First-principles data

r2SCAN+rVV10 with HSE06 band edges run on trigonal La2O3 (01-11)/cubic K3OI (100) finished: valence-band offset (La2O3 minus K3OI) = -0.84 eV, conduction-band offset (La2O3 minus K3OI) = 2.08 eV
r2SCAN+rVV10 with HSE06 band edges run on Pnma GeSe(100) on Fdd2 Sr3P4(010) finished: valence-band offset (GeSe minus Sr3P4) = 0.26 eV, conduction-band offset (GeSe minus Sr3P4) = 0.09 eV
r2SCAN+rVV10 with HSE06 band edges run on cubic Na2Te (110)/rhombohedral KPrS2 (10-14) (remark: 4f levels left out) finished: valence-band offset (Na2Te minus KPrS2) = 0.49 eV, conduction-band offset (Na2Te minus KPrS2) = 0.13 eV
r2SCAN+rVV10 with HSE06 band edges run on hexagonal AgCoO2 (0001)/HfO2 (011) (Pbca) finished: valence-band offset (AgCoO2 minus HfO2) = 3.10 eV, conduction-band offset (AgCoO2 minus HfO2) = -0.11 eV